Simulation summary

compound	space group	case	theory	remark	result
amorphous InGaZnO_x (In/Ga/Zn molar ratio 3/2/1)	-	In atom (bonded to 5 O at 2.07 to 2.23 Å), defect-free, quenched sample 3	r²SCAN with semicore states	such values missed their lab check, which had only other elements; a learned potential made the glass	quadrupole coupling C_Q of ¹¹⁵In 289 MHz
borosilicate glass with four B to 15 Si (modelled as Si30B8O72)	-	one H2O molecule, at one cell's bottleneck, in a ring of 8 Si, 2 B and 10 O atoms, centred 2.21 Å from the nearest atom of the undisturbed glass, closest contact H to O 1.86 Å, at the transition state	r²SCAN+rVV10	the glass is a bond-switching model; a lower path may be missing	Bader charge of the molecule 0.00 e; longest bond length in the molecule 0.965 Å; largest displacement of an atom of the glass 0.67 Å; strain energy of the glass 0.47 eV
surface reaction CH3CH(CH3)OH* → CH3CH(CH2)OH* + H* over Ru(0001) at a chd coverage of 1.9 per nm²	-	1.59 nm² cell, chd: 1,3-cyclohexadiene	harmonic transition-state theory on rev-vdW-DF2	this method missed its lab check on clean surfaces' barriers; any barrier to entering the layer is left out; may be too fast, as any rise to the separated fragments isn't counted	log10 of the reaction probability per collision from the gas (300 °C, if the layer doesn't block it) -3.7
the gas-phase protolysis AlH(CH3)Cl + HCl → AlHCl2 + CH4	-	-	r²SCAN-D4//ωB97X-D3(BJ)	the same calculation in ωB97M-V missed its lab check on activation energies	activation enthalpy at 298 K (from separated reactants, singlet path) -12.7 kJ/mol
zinc-blende BN	-	beryllium–carbon defect pair (BeB–CB), in its lowest form at each charge	r²SCAN	not checked against measurements	relaxation volume (charge 0) 1.1 Å³; slope of the formation energy with tensile biaxial strain in the (001) plane (charge 0, minimum over orientations) -56 meV/%; slope of the formation energy with tensile biaxial strain in the (001) plane (charge 0, maximum over orientations) -38 meV/%; slope of the formation energy with tensile strain under uniaxial stress along [110] (charge 0, minimum over orientations) -33 meV/%; slope of the formation energy with tensile strain under uniaxial stress along [110] (charge 0, maximum over orientations) -18 meV/%
polar orthorhombic (Pca21) HfO2 with Tm on 6.25% of the cation sites and compensating vacancies on 1.56% of the O sites	-	stress-free, one quasi-random Hf30Tm2O63 cell, single domain, axis 1 the long one and 3 along the polarization as counted from fluorite	GGA-PBEsol	not checked against measurements	piezoelectric constant d33 -2.0 pm/V; piezoelectric constant d31 -2.1 pm/V; piezoelectric constant d32 -2.0 pm/V; piezoelectric constant d15 -2.2 pm/V; piezoelectric constant d24 7.6 pm/V; piezoelectric constant d33,f of a clamped film (along c) -3.28 pm/V
a-Si2N2O with 1.7 NH2/nm², 3.4 OH/nm² and 3.4 NH/nm²	-	C atom (in CF2; bonded to 2 F, and to N and Si of the surface) of reacted CF2 (inserted into a surface Si-N bond), coverage 0.85 per nm²	r²SCAN ΔSCF on r²SCAN+rVV10 geometries	its lab check passed, but had no case like this; one small patch, and a learned potential made the glass; the surface is metastable, as it has a lower form; other products may be lower	core-level C 1s binding energy (from the vacuum level of the adsorbate-free surface, calibrated to one measured line) 293.98 eV
oxidation of Si(OH)F2-CH2SiH3 at its Si-C bond by HO2⁻ ion in water (cluster model of SiC or SiCO)	-	3 further explicit waters, etchant at 1 mol/L, multistep oxidation	ωB97M-V/SMD//B3LYP-D4	this method missed its lab check; probably too high, as this functional overestimates saddles with a long O-O bond	Gibbs energy of the second transition state relative to the separated reactants (C-O forms, Si-C breaks and O-O breaks, 25 °C) 89.2 kJ/mol
diffusion of the interstitial C along the coincidence interface of Si-terminated CoSi2(111) with N-terminated WC-type TaN(0001)	-	matched at 7:12 surface cells, rotated by 10.9°, TaN strained by -2.2% and -2.2%	RPBE	the same calculation in r2SCAN missed its lab check; an idealized interface; the defect's lowest form includes an antisite, and might come apart; some host atoms leave their sites in the lowest form; a lower structure may exist; the clean interface may be only metastable	segregation energy from the same defect in bulk CoSi2 (negative if bound) -2.46 eV
In at the Rh Σ11 (113) symmetric tilt GB with [1-10] tilt axis (fcc)	-	substituting for Rh 1.3 Å from the boundary plane, one solute atom per 0.84 nm²	r²SCAN	this method missed its lab check	segregation energy from a substitutional site in bulk Rh (negative if bound) -0.19 eV
Pb-doped Sr5Ti4O13 (Ruddlesden-Popper phase, 1 Sr replaced per 2 formula units)	-	stress-free, space group P1, the ideal Ruddlesden-Popper cell's axes a ≤ b	PBEsol on r²SCAN+rVV10 geometries	not checked against measurements	mean Born effective charge of Ti along a 7.18 e; mean Born effective charge of Ti along b 7.04 e; mean Born effective charge of Ti along c 6.55 e; mean Born effective charge of O along a -3.21 e; mean Born effective charge of O along b -3.16 e; mean Born effective charge of O along c -3.08 e
the reaction Mo(C6H6)2* → Mo(C6H6)* + C6H6* on Mo(110) precovered with 9.1 NH per nm²	-	1.75 nm² cell	RPBE//rev-vdW-DF2	the layer has a lower arrangement that the search missed; the barrier may be too high, as the path starts above the reactants' lowest state; the saddle has no imaginary mode on a rigid slab; the clean surface's value is doubtful; DFT didn't follow the whole path; it binds differently on the clean surface	energy of the transition state less that on the clean surface, both relative to the gas 2.21 eV
aqueous Ti-O scission with H2O2 as the etching species (no O-O cleavage, Ti(OH)F2-OTi(OH)3 cluster for TiO2)	-	3 further explicit waters, etchant at 1 mol/L, a path on which the metal first binds the new group	PBE0-D3(BJ)/SMD//B3LYP-D4	this method missed its lab check; includes the metal's uptake of water; the metal may hold too few waters; forms with a further bridge, which can be much lower, were left out	Gibbs energy of the reactant complex relative to the separated reactants (25 °C) -8.7 kJ/mol; Gibbs energy of the first transition state relative to the separated reactants (Ti-O forms, 25 °C) 12.8 kJ/mol; Gibbs energy of the first intermediate relative to the separated reactants (with the bond whole and a new group other than water on the metal, 25 °C) 2.3 kJ/mol; Gibbs energy of the second transition state relative to the separated reactants (H transfer, 25 °C) -2.1 kJ/mol; Gibbs energy of the second intermediate relative to the separated reactants (with the bond whole and a new group other than water on the metal, 25 °C) -19.7 kJ/mol; Gibbs energy of the third transition state relative to the separated reactants (2 H transfers, 25 °C) -19.0 kJ/mol
alpha-Al2O3	R-3c	Ca on Al's site next to Zr on Al's site, charge -1, spin 1/2, about C3 symmetry, nucleus: Zr with 6 O at 2.07 to 2.14 Å, part of the defect and with the most spin	PBEsol on HSE06 geometries	hardly checked against measurements for such a metal; much of the isotropic part may be the PAW potential's error; the isotropic part is numerically unsure by about 3 MHz; the orbital term is left out, and may be large; the isotropic part lacks core polarization	isotropic ⁹¹Zr hyperfine coupling a 37.2 MHz
the aqueous cleavage of the Si-O bond of SiF3-OSiH3 (a cluster model of SiO2) by acid hydrolysis with H3O⁺	-	no further explicit waters, etchant at 1 mol/L, associative path	ωB97M-V/SMD//B3LYP-D4	this method missed its lab check; a structure keeps a stray imaginary mode; with so few waters the separated reactants lie too high, so the etchant seems too reactive	Gibbs energy of the reactant complex relative to the separated reactants (25 °C) 30.2 kJ/mol
GaAlAs2 (P-4m2) containing 1.4×10²¹ Be atoms/cm³ in place of 12.5% of the Ga atoms	-	ordered alloy, periodic array of neutral dopants, at the undoped r2SCAN lattice, no spin-orbit coupling	r²SCAN	not checked against measurements	Fermi level below the valence band edge (undoped host with as many holes in jellium) 0.285 eV
interstitial O near the interface of Al2O3 on cation-terminated In0.5Ga0.5As(001)	-	0.7 Å into the In0.5Ga0.5As from interface 2, the lower cation-terminated (001) face of In0.5Ga0.5As against Al2O3, bonded to 1 Al + 1 Ga + 1 In at charge 0, bonded to 1 Al + 1 Ga at charge -2, Fermi level at the VBM of In0.5Ga0.5As, against O2 molecules	r²SCAN	one site in one model; the defect moves or rebonds away from this site; not converged with the cell's size; not checked against measurements	formation energy (charge -2) -0.43 eV
reaction Al(hfac)(CH3)* → Al(CH3)* + hfac* on Al/Cu-terminated η2-CuAl(001) (axes b < c < a)	-	hfac: hexafluoroacetylacetonate	RPBE//rev-vdW-DF2	this method puts whole depositions too far uphill	reaction energy (each species adsorbed separately) 0.84 eV
the reaction IrF* → Ir* + F* on Si-terminated IrSi(011) (axes b < a < c) precovered with 5.1 F per nm²	-	1.57 nm² cell	harmonic transition-state theory on r²SCAN+rVV10//rev-vdW-DF2	the same calculation in rev-vdW-DF2 missed its lab check on clean surfaces' barriers; the surface itself rearranges	log10 of the forward rate constant in s⁻¹ (200 °C) 6.7; log10 of the forward rate constant in s⁻¹ (300 °C) 7.7; log10 of the forward rate constant in s⁻¹ (400 °C) 8.3
H atom transfer from adsorbed C2H6 to the Si-terminated Mo5Si3(110) surface, leaving C2H5*	-	-	optB88-vdW//rev-vdW-DF2	the same calculation in rev-vdW-DF2 missed its lab check; the barrier may be too low, as DFT didn't follow the whole path	activation barrier from the adsorbed reactant 1.07 eV; energy of the transition state relative to the gas-phase reactant 0.76 eV
monoclinic HfO2	P21/c	Nb on Hf's site next to Si on Hf's site, net spin 2 μB at charge -1 and 1 μB at charge -2, in a metastable form at charge -2	DD-r²SCAN	from an extrapolated curve; such values missed their lab check	relaxation energy (charge -2, from the geometry of charge -1) 0.78 eV; Huang Rhys factor (charge -2, from the geometry of charge -1) 22
Ru at the coincidence interface of Mo(110) with Ru(0001)	-	one solute atom per 1.05 nm², matched at 15:16 surface cells, rotated by 24.7°, Ru strained by 3% and 0.9%	GGA-PBEsol	the same calculation in r2SCAN missed its lab check; an idealized interface, with no sites tried inside the Ru	Rice-Wang change in the work of separation per solute atom (negative if embrittling) (solute on the Ru fracture surface) 1.24 eV
Ti2N	P42/mnm, #136	Cl at a vacancy trap on the N sublattice, Cl next to 6 Ti	r²SCAN	-	vibrational energy ħω of Cl in the fixed host (lowest of three modes) 45 meV; vibrational energy ħω of Cl in the fixed host (middle of three modes) 50 meV; vibrational energy ħω of Cl in the fixed host (highest of three modes) 52 meV
V_Si defect in the near-interface region of SiO2-on-Si0.5Ge0.5(001) with Si0.5Ge0.5 pseudomorphically strained to Si	-	0.6 Å into the amorphous SiO2 from interface 1, at a site bonded to 1 Ge + 2 O + 1 Si, Fermi level at the VBM of Si0.5Ge0.5, against Si	HSE	one site in one model; its rebonding leaves an atom further out short of a bond; not converged with the cell's size; not checked against measurements	formation energy (charge 0) 1.65 eV; formation energy (charge -1) 1.71 eV; formation energy (charge -2) 2.34 eV